First-principles data

Zr4InGeN2 (P-6m2) / r²SCAN / permittivity at 633 nm (ε1) 0.52 / permittivity at 633 nm (ε2) 21
Rb2ZrAt6 (Fm-3m) / r2SCAN+rVV10 / formation energy -1.14 eV/atom
LiTlCe2S4 (Cmcm) / r2SCAN+rVV10 shifted to the HSE06 gap / calculated onset above band gap 0.30 eV / onset of direct absorption at 10 per μm 5.06 eV / direct absorption at 589 nm 0.00 per μm / efficiency of an ideal solar cell 0.5 μm thick by direct absorption 4.9 %
LaCeHgO2 (I4mm) / r²SCAN / net magnetic moment 0.26 μB/atom
AuPb2 (I4/mcm) / r²SCAN / states at the Fermi level 0.34 per eV per atom
BaSr2ZrO5 (Immm) / r²SCAN / bulk over shear modulus 2.05 / longitudinal sound speed 5.79 km/s / transverse sound speed 3.15 km/s / mean sound speed 3.51 km/s / Debye temperature 410 K / minimum lattice thermal conductivity 1.0 W/(m K)
Na2SrUTe4 (I-4m2) / r2SCAN+rVV10 / formation energy -1.30 eV/atom
Ti6C2O3N (C2/m) / r²SCAN / elastic constant (C44) 149 GPa / elastic constant (C55) 148 GPa / elastic constant (C66) 147 GPa / elastic constant (C15) -14.5 GPa / elastic constant (C25) 14.4 GPa / elastic constant (C35) 1.2 GPa
Zn2(PO4)F (C2/c) / r²SCAN / mean electron effective mass 0.43 m_e
LiCm2OsO6 (P21/c) / r²SCAN / field gradient Vzz (Li) -0.078 ×10²¹ V/m² / field gradient's asymmetry (Li) 0.68 / quadrupole coupling size (Li) 0.075 MHz / highest NQR line (Li) 0.041 MHz
MnRh6Al5 (Cmmm) / r²SCAN (remark: metallic, and in good metals electrons carry most of the heat) / bulk over shear modulus 1.80 / longitudinal sound speed 6.58 km/s / transverse sound speed 3.72 km/s / mean sound speed 4.14 km/s / Debye temperature 519 K / minimum lattice thermal conductivity 1.4 W/(m K)
Zr3Pd3Zn2 (P63/mcm) / r²SCAN / states at the Fermi level 0.85 per eV per atom